Calculated properties

| formula | symmetry | system | method | ionization energy [eV] |
|---|---|---|---|---|
| cubic KNa₂P (110) | Fm3̄m, No. 225 | d_slab = 10.1 Å | r2SCAN | 2.60 |
| monoclinic BiGaGeTe₄ | C2/m, No. 12 | sheet, 2L | vdW-DF2 | 5.35 |
| orthorhombic Pb₄Se₂SnTe₃ (010) | Imm2, No. 44 | d_slab = 12.6 Å | optB88-vdW | 4.54 |
| rhombohedral ordered Ba₀.₅Sr₀.₅Cl₂ (112̄0) | R3̄m, No. 166 | d_slab = 7.5 Å | HSE06 | 6.85 |
| monoclinic CuTe₃TiTl (010) | P2₁/m, No. 11 | d_slab = 3.9 Å | HSE06 | 5.82 |
| LaCuS2 | Pnma | (100) surface, 7.2 Å film | vdW-DF-C09 | 5.02 |
| orthorhombic O₄SiSr₂ (010) | Fddd, No. 70 | d_slab = 7.6 Å | r2SCAN | 5.11 |
| triclinic Br₂Se₂Zr | P1̄, No. 2 | sheet, 1 ML | HSEsol | 6.47 |